triclinic V₂ZrHfS₈ [P1] / PBEsol+U (remark: doubtful: it includes the strain energy of another functional's geometry) / HfVS₄–ZrVS₄ mixing energy (Pc endmembers as reference): 0.076 meV/atom